DFT results

At the r2SCAN with independent particles and HSE06's gap, at 589 nm level, Li2(IO3)2(O2) (P1) (gap: HSE06, wavelength: 589, thickness: 500) shows a refractive index n (λ = 589 nm) of 1.78 and a 589 nm birefringence of 0.178.

According to r2SCAN with independent particles and HSE06's gap, at 589 nm, CaCdB2O5 (Pc, no. 7) (gap: HSE06, wavelength: 589, thickness: 500) has a refractive index n (λ = 589 nm) of 1.74 and a 589 nm birefringence of 0.073.

At the r2SCAN+D4 with independent particles and HSE06's gap, at 589 nm level, LiYP2Se6 (R3, no. 146) (gap: HSE06, wavelength: 589, thickness: 500) shows a refractive index n (λ = 589 nm) of 2.69 and a 589 nm birefringence of 0.354.

According to r2SCAN+rVV10 with independent particles and HSE06's gap, at 589 nm, Rb2PtI2Br4 (I4/mmm) (gap: HSE06, wavelength: 589, thickness: 500) has a refractive index n (λ = 589 nm) of 2.68 and a 589 nm birefringence of 0.520.

According to r2SCAN+rVV10 with independent particles and HSE06's gap, at 589 nm, the lithium tantalum molybdenum oxide LiTaMoO6 (P21212, no. 18) (gap: HSE06, wavelength: 589, thickness: 500) has a refractive index n (λ = 589 nm) of 2.22 and a 589 nm birefringence of 0.105.

According to r2SCAN+rVV10 with independent particles and HSE06's gap, at 589 nm, the thallium barium selenide Tl2Ba2Se3 (R-3m, no. 166) (gap: HSE06, wavelength: 589, thickness: 500) has a refractive index n (λ = 589 nm) of 2.84 and a 589 nm birefringence of 0.077.

At the r2SCAN with independent particles and HSE06's gap, at 589 nm level, Ba2LaInSe5 (Cmc21) (gap: HSE06, wavelength: 589, thickness: 500) shows a refractive index n (λ = 589 nm) of 2.71 and a 589 nm birefringence of 0.151.

At the r2SCAN+rVV10 with independent particles and HSE06's gap, at 589 nm level, barium hexafluoropalladate (BaPdF6) (R-3m, no. 166) (gap: HSE06, wavelength: 589, thickness: 500) shows a refractive index n (λ = 589 nm) of 1.76 and a 589 nm birefringence of 0.060.